r2SCAN with HSE06 band edges predicts that K on Ga's site in zinc-blende GaAs (space group F-43m) (remark: unreliable, as a larger cell changes the relaxation energy greatly) has a structural relaxation energy after a defect of charge -2 captures a hole of 0.34 eV.
DFT (r2SCAN) gives B on Si's site next to a vacancy of Si in zinc-blende SiGe (space group F-43m) (an ordered alloy, net spin 1 μB at charge -2 and 0 μB at charge -3) (remark: the spin is unsure; the same atoms are lower as another defect; the pair isn't bound at some charges; one charge would lose its carrier to a band; such values missed their lab check) a Franck–Condon energy EFC in final charge state -2, from the ground-state geometry of initial charge state -3 of 0.10 eV, a HR factor, q = -2, starting at the q = -3 geometry of 8.7, an effective phonon frequency ħΩ for charge state -2 in the -2/-3 configuration coordinate diagram of 11 meV, a Franck–Condon energy EFC in final charge state -3, from the ground-state geometry of initial charge state -2 of 0.12 eV, a HR factor, q = -3, starting at the q = -2 geometry of 11 and an effective phonon frequency ħΩ for charge state -3 in the -2/-3 configuration coordinate diagram of 11 meV.
hybrid DFT (HSE06) gives the C–Ge complex (C_{Si}–Ge_{Si}) in α-quartz silicon(IV) oxide (net spin 1 μB at charge +1 and 0 μB at charge 0) (remark: such values missed their lab check) a Franck–Condon energy EFC in final charge state 0, from the ground-state geometry of initial charge state +1 of 2.95 eV.
hybrid DFT (HSE06) predicts that the As–N complex (As_{N}–Nᵢ) in GaN (gallium mononitride) (net spin 1 μB at charge 0 and 0 μB at charge -1) (remark: the pair isn't bound at some charges; such values missed their lab check) has a Franck–Condon energy EFC in final charge state 0, from the ground-state geometry of initial charge state -1 of 0.58 eV, a HR factor, q = 0, starting at the q = -1 geometry of 19, an effective phonon frequency ħΩ for charge state 0 in the 0/-1 configuration coordinate diagram of 26 meV, a Franck–Condon energy EFC in final charge state -1, from the ground-state geometry of initial charge state 0 of 0.52 eV, a HR factor, q = -1, starting at the q = 0 geometry of 17 and an effective phonon frequency ħΩ for charge state -1 in the 0/-1 configuration coordinate diagram of 25 meV.
HISS gives the vacancy–H complex (V_{Si}–Hᵢ) in 4H-carborundum (on the hexagonal site of Si, net spin 2 μB at charge -1 and 1 μB at charge -2, in a metastable form at charge -2) (remark: the spin is unsure; such values missed their lab check) a Franck–Condon energy EFC in final charge state -1, from the ground-state geometry of initial charge state -2 of 0.40 eV, a HR factor, q = -1, starting at the q = -2 geometry of 7.1, an effective phonon frequency ħΩ for charge state -1 in the -1/-2 configuration coordinate diagram of 50 meV, a Franck–Condon energy EFC in final charge state -2, from the ground-state geometry of initial charge state -1 of 0.45 eV, a HR factor, q = -2, starting at the q = -1 geometry of 6.6 and an effective phonon frequency ħΩ for charge state -2 in the -1/-2 configuration coordinate diagram of 62 meV.
DD-r2SCAN predicts that Pt in an interstitial position (Ptᵢ) in α-aluminum(III) oxide (space group R3̄c, #167) (net spin 1 μB at charge +3 and 0 μB at charge +2) (remark: the same atoms are lower as another defect; a lower electronic state was found; such values missed their lab check) has a Franck–Condon energy EFC in final charge state +3, from the ground-state geometry of initial charge state +2 of 1.64 eV, a HR factor, q = +3, starting at the q = +2 geometry of 28, an effective phonon frequency ħΩ for charge state +3 in the +3/+2 configuration coordinate diagram of 51 meV, a Franck–Condon energy EFC in final charge state +2, from the ground-state geometry of initial charge state +3 of 1.77 eV, a HR factor, q = +2, starting at the q = +3 geometry of 31 and an effective phonon frequency ħΩ for charge state +2 in the +3/+2 configuration coordinate diagram of 51 meV.
DFT (r2SCAN) gives Se on the O site (Se_{O}) in c-diindium trioxide (net spin 1 μB at charge +3 and 0 μB at charge +2, in a metastable form at charge +2) (remark: it has rearranged away from the named sites; one charge is never the lowest (negative U); such values missed their lab check) a Franck–Condon energy EFC in final charge state +3, from the ground-state geometry of initial charge state +2 of 0.91 eV, a HR factor, q = +3, starting at the q = +2 geometry of 51, an effective phonon frequency ħΩ for charge state +3 in the +3/+2 configuration coordinate diagram of 14 meV, a Franck–Condon energy EFC in final charge state +2, from the ground-state geometry of initial charge state +3 of 1.14 eV, a HR factor, q = +2, starting at the q = +3 geometry of 61 and an effective phonon frequency ħΩ for charge state +2 in the +3/+2 configuration coordinate diagram of 16 meV.
DFT (r2SCAN) predicts that the W–O complex (W_{In}–Oᵢ) in InGaZnO₄ (indium gallium zinc oxide) (space group P2/m, #10) (with its cations ordered, on the In site with 6 O neighbours at a mean 2.19 Å, net spin 0 μB at charge +3 and 1 μB at charge +2, in a metastable form at charge +2) (remark: one charge is never the lowest (negative U); such values missed their lab check) has a Franck–Condon energy EFC in final charge state +3, from the ground-state geometry of initial charge state +2 of 0.84 eV, a HR factor, q = +3, starting at the q = +2 geometry of 36, an effective phonon frequency ħΩ for charge state +3 in the +3/+2 configuration coordinate diagram of 18 meV, an effective phonon frequency ħΩ for charge state +2 in the +3/+2 configuration coordinate diagram of 18 meV and a photoluminescence linewidth at 0 K for recombination of a valence-band hole with the defect in charge state +2 of 0.38 eV.
hybrid DFT (HSE06) predicts that Cu on the Si site (Cu_{Si}) in Si₂N₂O (disilicon dinitride oxide) (space group Cmc2₁, #36) (net spin 1 μB at charge -2 and 0 μB at charge -3) (remark: such values missed their lab check) has a Franck–Condon energy EFC in final charge state -2, from the ground-state geometry of initial charge state -3 of 0.88 eV, a HR factor, q = -2, starting at the q = -3 geometry of 20, an effective phonon frequency ħΩ for charge state -2 in the -2/-3 configuration coordinate diagram of 35 meV, a Franck–Condon energy EFC in final charge state -3, from the ground-state geometry of initial charge state -2 of 0.74 eV, a HR factor, q = -3, starting at the q = -2 geometry of 19 and an effective phonon frequency ħΩ for charge state -3 in the -2/-3 configuration coordinate diagram of 30 meV.
hybrid DFT (HSE06) gives the Sc–Cu complex (Sc_{Hf}–Cuᵢ) in baddeleyite-type hafnium(IV) oxide (net spin 0 μB at charge 0 and 1 μB at charge -1, in a metastable form at charge 0) (remark: one charge is never the lowest (negative U); such values missed their lab check) a Franck–Condon energy EFC in final charge state 0, from the ground-state geometry of initial charge state -1 of 1.26 eV, a HR factor, q = 0, starting at the q = -1 geometry of 35, an effective phonon frequency ħΩ for charge state 0 in the 0/-1 configuration coordinate diagram of 31 meV and an effective phonon frequency ħΩ for charge state -1 in the 0/-1 configuration coordinate diagram of 29 meV.
hybrid DFT (HSE06) gives As on the Al site (As_{Al}) in AlN (aluminium nitride) (net spin 1 μB at charge -3 and 0 μB at charge -4) (remark: one charge is never the lowest (negative U); an unsure charge correction; such values missed their lab check) a Franck–Condon energy EFC in final charge state -3, from the ground-state geometry of initial charge state -4 of 0.85 eV, a HR factor, q = -3, starting at the q = -4 geometry of 17, an effective phonon frequency ħΩ for charge state -3 in the -3/-4 configuration coordinate diagram of 44 meV, a Franck–Condon energy EFC in final charge state -4, from the ground-state geometry of initial charge state -3 of 0.94 eV, a HR factor, q = -4, starting at the q = -3 geometry of 18 and an effective phonon frequency ħΩ for charge state -4 in the -3/-4 configuration coordinate diagram of 45 meV.
hybrid DFT (HSE06) predicts that the Ga–Mn complex (Ga_{Si}–Mnᵢ) in Si (elemental silicon) (net spin 5 μB at charge +1 and 4 μB at charge 0) (remark: such values missed their lab check) has a Franck–Condon energy EFC in final charge state +1, from the ground-state geometry of initial charge state 0 of 0.08 eV, a HR factor, q = +1, starting at the q = 0 geometry of 3.4, an effective phonon frequency ħΩ for charge state +1 in the +1/0 configuration coordinate diagram of 24 meV, a Franck–Condon energy EFC in final charge state 0, from the ground-state geometry of initial charge state +1 of 0.07 eV, a HR factor, q = 0, starting at the q = +1 geometry of 3.1 and an effective phonon frequency ħΩ for charge state 0 in the +1/0 configuration coordinate diagram of 24 meV.
DD-r2SCAN gives C on the O site (C_{O}) in ZnO (zinc monoxide) (net spin 0 μB at charge +6 and 1 μB at charge +5, in a metastable form at charge +6) (remark: one charge is never the lowest (negative U); an unsure charge correction; such values missed their lab check) a Franck–Condon energy EFC in final charge state +6, from the ground-state geometry of initial charge state +5 of 1.64 eV.
HISS predicts that C on the O site (C_{O}) in MgO (magnesium monoxide) (net spin 2 μB at charge +2 and 3 μB at charge +1) (remark: one charge is never the lowest (negative U); a lower electronic state was found; such values missed their lab check) has a Franck–Condon energy EFC in final charge state +1, from the ground-state geometry of initial charge state +2 of 5.23 eV.
HISS gives a Ge vacancy (V_{Ge}) in α-quartz germanium(IV) oxide (space group P3₁21, #152) (net spin 0 μB at charge 0 and 1 μB at charge -1, in a metastable form at charge -1) (remark: one charge is never the lowest (negative U); such values missed their lab check) a Franck–Condon energy EFC in final charge state 0, from the ground-state geometry of initial charge state -1 of 2.11 eV, a HR factor, q = 0, starting at the q = -1 geometry of 93, an effective phonon frequency ħΩ for charge state 0 in the 0/-1 configuration coordinate diagram of 20 meV, an effective phonon frequency ħΩ for charge state -1 in the 0/-1 configuration coordinate diagram of 18 meV and a photoluminescence linewidth at 0 K for recombination of a valence-band hole with the defect in charge state -1 of 0.54 eV.
DFT (r2SCAN) gives an Al vacancy (V_{Al}) in rhombohedral lanthanum aluminium oxide (net spin 2 μB at charge +1 and 1 μB at charge 0, in a metastable form at charge 0) (remark: the same atoms are lower as another defect; from an extrapolated curve; such values missed their lab check) a Franck–Condon energy EFC in final charge state +1, from the ground-state geometry of initial charge state 0 of 0.76 eV and a HR factor, q = +1, starting at the q = 0 geometry of 29.
hybrid DFT (HSE06) gives the vacancy–H complex (V_{C}–Hᵢ) in diamond (carbon) (net spin 1 μB at charge 0 and 2 μB at charge -1) (remark: may be a broken-symmetry spin state; such values missed their lab check) a Franck–Condon energy EFC in final charge state 0, from the ground-state geometry of initial charge state -1 of 0.11 eV, a HR factor, q = 0, starting at the q = -1 geometry of 1.3, an effective phonon frequency ħΩ for charge state 0 in the 0/-1 configuration coordinate diagram of 87 meV, a Franck–Condon energy EFC in final charge state -1, from the ground-state geometry of initial charge state 0 of 0.10 eV, a HR factor, q = -1, starting at the q = 0 geometry of 1.2 and an effective phonon frequency ħΩ for charge state -1 in the 0/-1 configuration coordinate diagram of 85 meV.
hybrid DFT (HSE06) gives the Al–Si complex (Al_{Si}–Si_{N}) in beta-trisilicon tetranitride (on the N site with 3 Si neighbours at a mean 1.73 Å, net spin 1 μB at charge +3 and 0 μB at charge +2, in a metastable form at charge +3) (remark: it has rearranged away from the named sites; one charge is never the lowest (negative U); such values missed their lab check) a Franck–Condon energy EFC in final charge state +3, from the ground-state geometry of initial charge state +2 of 0.82 eV, a HR factor, q = +3, starting at the q = +2 geometry of 14, an effective phonon frequency ħΩ for charge state +3 in the +3/+2 configuration coordinate diagram of 50 meV, a Franck–Condon energy EFC in final charge state +2, from the ground-state geometry of initial charge state +3 of 0.94 eV, a HR factor, q = +2, starting at the q = +3 geometry of 15 and an effective phonon frequency ħΩ for charge state +2 in the +3/+2 configuration coordinate diagram of 56 meV.
DFT (r2SCAN) gives the C–P complex (C_{Ge}–P_{Ge}) in Ge (germanium) (net spin 1 μB at charge 0 and 0 μB at charge -1) (remark: the pair isn't bound at some charges; such values missed their lab check) a Franck–Condon energy EFC in final charge state 0, from the ground-state geometry of initial charge state -1 of 0.11 eV, a HR factor, q = 0, starting at the q = -1 geometry of 4.8, an effective phonon frequency ħΩ for charge state 0 in the 0/-1 configuration coordinate diagram of 22 meV, a Franck–Condon energy EFC in final charge state -1, from the ground-state geometry of initial charge state 0 of 0.10 eV, a HR factor, q = -1, starting at the q = 0 geometry of 4.3 and an effective phonon frequency ħΩ for charge state -1 in the 0/-1 configuration coordinate diagram of 22 meV.